| compound | space group | functional | result | measured |
|---|---|---|---|---|
| RbVCl3 | P63/mmc | r2SCAN+U+rVV10 | hole mass (in the ab plane) 11 m_e; hole mass (along c) 8.4 m_e | - |
| Cs$_{2}$Na$_{3}$InO$_{4}$ | P2$_{1}$/c, #14 | r²SCAN | hole mass (at 2° from c) 1.9 m_e; hole mass (at 2° from the normal to the bc plane) 16 m_e | - |
| BaAg2SiSe3S | P1 | r2SCAN+rVV10 | hole mass (at 15° from [101]) 0.32 m_e; hole mass (at 21° from [011]) 0.37 m_e; hole mass (at 15° from [110]) 0.61 m_e | - |
| In$_{2}$AsP | P$\bar{4}$m2, #115 | r2SCAN+rVV10 | hole mass (in the ab plane) 0.44 m_e; hole mass (along c) 0.45 m_e | - |
| MgRh2SnO6 | R3 | r²SCAN | hole mass (in the ab plane) 4.3 m_e; hole mass (along c) 2.8 m_e | - |
| LiSrGaN$_{2}$ | C2/m, #12 | r²SCAN | hole mass (along b) 1.4 m_e; hole mass (at 29° from [10−1]) 2.0 m_e; hole mass (at 9° from [101]) 3.5 m_e | - |
| AgVP$_{2}$S$_{6}$ | P2/c, #13 | r2SCAN+rVV10 | hole mass (along b) 2.1 m_e; hole mass (at 35° from the normal to the bc plane) 2.3 m_e; hole mass (at 35° from c) 4.2 m_e | - |
| Ca$_{5}$MnP$_{4}$ | Cm, #8 | r²SCAN | hole mass (along b) 0.62 m_e; hole mass (at 32° from [101]) 3.0 m_e; hole mass (at 11° from [10−1]) 7.3 m_e | - |
| Cs$_{3}$Tb$_{2}$Br$_{9}$ | R$\bar{3}$c, #167 | r2SCAN+rVV10 | hole mass (in the ab plane) 1.8 m_e; hole mass (along c) 2.4 m_e | - |
| zinc sulfide | P3m1, #156 | r²SCAN | hole mass (in the ab plane) 0.88 m_e; hole mass (along c) 1.5 m_e | ZnS (hexagonal): hole mass 1.4 m_e (along c, heavy hole); ZnS (α, P63mc): hole mass 0.5 m_e (in the basal plane) |
| Rb$_{14}$Ba$_{2}$O$_{9}$ | P$\bar{3}$, #147 | r2SCAN+rVV10 | hole mass (in the ab plane) 14 m_e; hole mass (along c) 40 m_e | - |
| NbSiO4 | I41/amd | r²SCAN | hole mass (in the ab plane) 1.3 m_e; hole mass (along c) 3.5 m_e | - |
| K3Zn2HF6 | I4/mmm | r²SCAN | hole mass (in the ab plane) 3.0 m_e | - |
| C$_{12}$H$_{10}$Eu$_{2}$O$_{16}$ | P$\bar{1}$, #2 | r2SCAN+rVV10 | hole mass (along a) 1.4 m_e; hole mass (at 15° from the normal to the ac plane) 28 m_e | - |
| RbPbBr3 | Cmcm | r2SCAN+rVV10 | hole mass (along c) 0.45 m_e; hole mass (along b) 1.0 m_e; hole mass (along a) 1.1 m_e | - |
| Rb$_{3}$NaF$_{4}$ | I4/mmm, #139 | r²SCAN | hole mass (in the ab plane) 11 m_e; hole mass (along c) 1.2 m_e | - |
| CmCl$_{3}$ | P6$_{3}$/m, #176 | r²SCAN | hole mass (in the ab plane) 4.4 m_e; hole mass (along c) 2.9 m_e | - |
| LiFe$_{2}$P$_{3}$O$_{10}$ | P2$_{1}$/m, #11 | r2SCAN+U | hole mass (along a) 23 m_e | - |
| KAg$_{3}$Mn(CN)$_{6}$ | P312, #149 | r²SCAN | hole mass (in the ab plane) 8.3 m_e | - |
| Rb$_{2}$Sn$_{2}$O$_{3}$ | R$\bar{3}$m, #166 | r²SCAN | hole mass (in the ab plane) 0.24 m_e; hole mass (along c) 0.37 m_e | - |
| CsEuVS$_{4}$ | P2$_{1}$/m, #11 | r2SCAN+rVV10 | hole mass (along b) 23 m_e; hole mass (along a) 37 m_e | - |
| lithium hydrogen tartrate | P2$_{1}$, #4 | r2SCAN+rVV10 | hole mass (at 2° from [101]) 3.1 m_e; hole mass (at 20° from [10−1]) 26 m_e; hole mass (along b) 47 m_e | - |
| CeUO$_{4}$ | R$\bar{3}$m, #166 | r2SCAN+U | hole mass (in the ab plane) 18 m_e; hole mass (along c) 2.5 m_e | - |
| Cu2Mg3(AsO4)3 | C2/c | r²SCAN | hole mass (along c) 1.2 m_e | - |